Within DFT-r2SCAN, a Ga atom (bonded to 4 O; 3.63 Å from the defect) at interstitial H (charge +1; as a hydroxyl; nearest metals Ga at 2.5 Å, Zn at 2.6 Å, Ga at 2.8 Å, Ga at 3.4 Å and Zn at 3.5 Å) in Ga-Zn-O in the amorphous phase (Ga:Zn at. ratio 5:1) (remark: such values missed their lab check; a learned potential made the glass; includes a lasting rearrangement of the glass) is found to have a nuclear quadrupole coupling constant C_Q of ⁷¹Ga of 28.4 MHz and a quadrupolar asymmetry parameter ηQ of 0.57.